Computed values

At the transition-state theory on rev-vdW-DF2//r²SCAN+rVV10 (no better than guessing on published processes) level, the initial uptake of trimethylaluminium after the inhibitor bis(dimethylamino)dimethylsilane (100 Pa; a full layer wherever it stays) on bare W(110) vs. a-SiO2 (4.1 OH/nm²) (precursor at 10 Pa) (remark: this method missed its lab check on sticking probabilities; first steps on ideal surfaces, not a film's selectivity; one patch of a glass that a learned potential made; the limits are for a further step that takes 1 s or no time; the slab has a lower form; this approach missed its lab check on selectivity; uptake on SiO2 is rough; uptake on W(110) is rough) shows a lower limit of log_10[R_uptake(W(110))/R_uptake(SiO2)] at 150 °C of -1.3, a lower limit of log_10[R_uptake(W(110))/R_uptake(SiO2)] at 250 °C of -1.1, an orders of magnitude by which uptake on W(110) is faster than on SiO2 at 150 °C, upper limit of 8.4 and an orders of magnitude by which uptake on W(110) is faster than on SiO2 at 250 °C, upper limit of 7.2.